{"compound": "In5Ag8Ni", "space_group": "Amm2, orthorhombic", "system": "-0.5% biaxial strain in the (001) plane", "method": "DFT-PBEsol", "density of states N(E) averaged over approximately EF ± 0.4 eV [states/eV per atom]": 0.333, "strain energy Es [meV per atom]": 0.342, "direction-averaged in-plane stress σip (positive for tension) [GPa]": -0.699}
{"compound": "CuLa4O7", "space_group": "C2/m, monoclinic", "system": "at 20 GPa", "method": "WC", "density of states N(E) averaged over approximately EF ± 0.4 eV [states/eV per atom]": 0.058}
{"compound": "Mg4Zn2STe5", "space_group": "P3m1", "method": "DFT-PBEsol", "density of states N(E) averaged over approximately EF ± 0.4 eV [states/eV per atom]": 0.190}
{"compound": "Hf3CN2", "space_group": "C2/m, monoclinic", "method": "DFT (LDA)", "density of states N(E) averaged over approximately EF ± 0.4 eV [states/eV per atom]": 0.264}
{"compound": "Ni3PdCo3Fe7", "space_group": "P4mm, tetragonal", "system": "+5.4% shear strain between [001] and [100]", "method": "DFT-PBEsol", "density of states N(E) averaged over approximately EF ± 0.4 eV [states/eV per atom]": 0.977, "spin polarisation near the Fermi level [%]": -46.38, "max. atomic spin moment ms [μ_B]": 2.772, "strain energy Es [meV per atom]": 12.45, "shear component of the stress tensor [GPa]": 6.470}
{"compound": "PtNiNb", "space_group": "Pma2, orthorhombic", "system": "on the lattice of NbCuNi", "method": "DFT-PBEsol", "density of states N(E) averaged over approximately EF ± 0.4 eV [states/eV per atom]": 1.084}
{"compound": "Fe3Co2Pt6Ni", "space_group": "Amm2", "system": "at 4.5 GPa", "method": "OFR2", "density of states N(E) averaged over approximately EF ± 0.4 eV [states/eV per atom]": 0.872, "spin polarisation near the Fermi level [%]": -41.51, "max. atomic spin moment ms [μ_B]": 3.031}
{"compound": "Ni8PtFeMn2", "space_group": "Cm, monoclinic", "system": "+1.6% biaxial strain in the (100) plane", "method": "DFT-PBEsol", "density of states N(E) averaged over approximately EF ± 0.4 eV [states/eV per atom]": 0.917, "spin polarisation near the Fermi level [%]": -8.05, "max. atomic spin moment ms [μ_B]": 3.287, "strain energy Es [meV per atom]": 6.958, "direction-averaged in-plane stress σip (positive for tension) [GPa]": 6.075}
{"compound": "Ti5VC6", "space_group": "C2/m, monoclinic", "system": "+1.5% biaxial strain in the (100) plane, other dimensions held", "method": "DFT (r2SCAN)", "density of states N(E) averaged over approximately EF ± 0.4 eV [states/eV per atom]": 0.248, "strain energy Es [meV per atom]": 8.887, "direction-averaged in-plane stress σip (positive for tension) [GPa]": 9.522}
{"compound": "Al6N3P2As", "space_group": "Pmm2, orthorhombic", "method": "rMS-RPBEl", "density of states N(E) averaged over approximately EF ± 0.4 eV [states/eV per atom]": 0.140}
{"compound": "Ni5Pt6Co", "space_group": "Immm, orthorhombic", "method": "DFT (r2SCAN)", "density of states N(E) averaged over approximately EF ± 0.4 eV [states/eV per atom]": 0.978, "spin polarisation near the Fermi level [%]": -58.85, "max. atomic spin moment ms [μ_B]": 2.201}
{"compound": "Nb3Ta8", "space_group": "C2/m, monoclinic", "system": "at 4.5 GPa", "method": "WC", "density of states N(E) averaged over approximately EF ± 0.4 eV [states/eV per atom]": 1.335}
{"compound": "Hf4Ba5Se13", "space_group": "I4/mmm, tetragonal", "system": "on the lattice of Ba5Hf4S13", "method": "DFT-PBEsol", "density of states N(E) averaged over approximately EF ± 0.4 eV [states/eV per atom]": 0.127}
{"compound": "FeCrB4", "space_group": "P6/mmm, hexagonal", "method": "HSEsol", "remark": "doubtful: it relaxed to a cell whose proportions differ from the given one's by over 8%", "density of states N(E) averaged over approximately EF ± 0.4 eV [states/eV per atom]": 0.194, "spin polarisation near the Fermi level [%]": -9.44, "max. atomic spin moment ms [μ_B]": 3.399}
{"compound": "PtLa4SeS2", "space_group": "Imma, orthorhombic", "system": "Imma order with 46% unlike pairs", "method": "DFT (r2SCAN)", "density of states N(E) averaged over approximately EF ± 0.4 eV [states/eV per atom]": 0.657, "energy per atom referenced to the P2/m atomic arrangement [meV per atom]": 0.677}
{"compound": "NiVBaAs2", "space_group": "I-4m2, tetragonal", "system": "spins parallel", "method": "DFT (r2SCAN)", "density of states N(E) averaged over approximately EF ± 0.4 eV [states/eV per atom]": 0.477, "spin polarisation near the Fermi level [%]": 39.52, "max. atomic spin moment ms [μ_B]": 1.561}
{"compound": "Pd4Mg3Al", "space_group": "P4/mmm", "system": "P4/mmm order with 50% unlike pairs", "method": "mBEEF", "density of states N(E) averaged over approximately EF ± 0.4 eV [states/eV per atom]": 0.350, "energy per atom referenced to the Im-3m atomic arrangement [meV per atom]": -5.365}
{"compound": "Sn3MoS6Se2", "space_group": "C2/m, monoclinic", "method": "DFT (r2SCAN)", "density of states N(E) averaged over approximately EF ± 0.4 eV [states/eV per atom]": 0.466}
{"compound": "VZr2HfN4", "space_group": "C2, monoclinic", "system": "spins ferromagnetic", "method": "DFT (r2SCAN)", "density of states N(E) averaged over approximately EF ± 0.4 eV [states/eV per atom]": 0.296, "spin polarisation near the Fermi level [%]": 7.08, "max. atomic spin moment ms [μ_B]": 1.972}
{"compound": "Co7Ir5", "space_group": "P3m1, trigonal", "method": "DFT (r2SCAN)", "remark": "not the ground state", "density of states N(E) averaged over approximately EF ± 0.4 eV [states/eV per atom]": 0.827, "spin polarisation near the Fermi level [%]": -30.10, "max. atomic spin moment ms [μ_B]": 2.137}
{"compound": "W2NbS8", "space_group": "P-3m1, trigonal", "method": "HSE06+D3(BJ)", "density of states N(E) averaged over approximately EF ± 0.4 eV [states/eV per atom]": 0.246}
{"compound": "ZrTi4Se10", "space_group": "P-3m1, trigonal", "method": "optPBE-vdW", "density of states N(E) averaged over approximately EF ± 0.4 eV [states/eV per atom]": 0.375}
{"compound": "Rh2CuNiAl2", "space_group": "Fmm2", "method": "DFT-PBEsol", "density of states N(E) averaged over approximately EF ± 0.4 eV [states/eV per atom]": 0.661}
{"compound": "B2Al5As4Bi3", "space_group": "R3m, rhombohedral", "system": "at 4 GPa", "method": "DFT (r2SCAN)", "density of states N(E) averaged over approximately EF ± 0.4 eV [states/eV per atom]": 0.122}
{"compound": "Hg5CrNi2O8", "space_group": "P4/mmm", "method": "DFT (LDA)", "remark": "doubtful: the run may have ended in a false, metastable or unconverged electronic or spin state", "density of states N(E) averaged over approximately EF ± 0.4 eV [states/eV per atom]": 0.972, "max. atomic spin moment ms [μ_B]": 0.000}
{"compound": "Al3Sc2SiGe", "space_group": "P-1, triclinic", "method": "hybrid DFT (HSE06)", "density of states N(E) averaged over approximately EF ± 0.4 eV [states/eV per atom]": 0.249}
{"compound": "VMo2HfO8", "space_group": "C222, orthorhombic", "method": "SCAN", "remark": "not the ground state", "density of states N(E) averaged over approximately EF ± 0.4 eV [states/eV per atom]": 0.438, "spin polarisation near the Fermi level [%]": 96.12, "max. atomic spin moment ms [μ_B]": 1.605}
{"compound": "Pd15Pt", "space_group": "P-6m2, hexagonal", "system": "on the lattice of PtAu15", "method": "hybrid DFT (HSE06)", "density of states N(E) averaged over approximately EF ± 0.4 eV [states/eV per atom]": 1.549}
{"compound": "Cu2V3Ta", "space_group": "C2/m, monoclinic", "method": "DFT-PBEsol", "density of states N(E) averaged over approximately EF ± 0.4 eV [states/eV per atom]": 0.887, "energy per atom referenced to the Amm2 atomic arrangement [meV per atom]": -1.614}
{"compound": "GaAlMn2Ge2", "space_group": "Imma, orthorhombic", "system": "spins ferromagnetic", "method": "DFT (r2SCAN)", "density of states N(E) averaged over approximately EF ± 0.4 eV [states/eV per atom]": 0.390, "spin polarisation near the Fermi level [%]": 20.67, "max. atomic spin moment ms [μ_B]": 2.392}
{"compound": "GaAl2B5N8", "space_group": "P3m1", "method": "optB86b-vdW", "density of states N(E) averaged over approximately EF ± 0.4 eV [states/eV per atom]": 0.089}
{"compound": "Pt2CoW", "space_group": "I4/mmm, tetragonal", "system": "spins ferromagnetic", "method": "SOGGA11", "remark": "doubtful: the average over energy may be far from the value at the Fermi level itself, and can even change the other way", "density of states N(E) averaged over approximately EF ± 0.4 eV [states/eV per atom]": 1.081}